First-principles data

SnSe$_{2}$ [P6$_{3}$/mmc, no. 194] by PBE+D3 (remark: doubtful: it includes the strain energy of another functional's geometry) -> relative energy (octahedral 1T polymorph taken as zero) 210.7 meV/atom
HfSe2 [Pa-3] by LDA (remark: doubtful: it includes the strain energy of another functional's geometry) -> relative energy (octahedral 1T polymorph taken as zero) 294.4 meV/atom